Computed values

Ti2CoBe in #225 was studied in GGA-PBE, where its net magnetization equals 0.0 Bohr magnetons per atom.

Within r2SCAN+U, FeRhO4 in #109 is found to have a maximum on-site magnetic moment of 3.71 μ_B, a magnetization of 0.57 T, an abs(P(E_F)) of 83 % and an energy by which FM order is favored over the best competing order of 17.6 meV per magnetic atom.

Within r²SCAN, EuMg2Pd in #63 is found to have a net magnetization of 0.0 Bohr magnetons per atom.

Within HSE, YCoTe in #216 is found to have a calculated E_g^dir of 1.60 eV.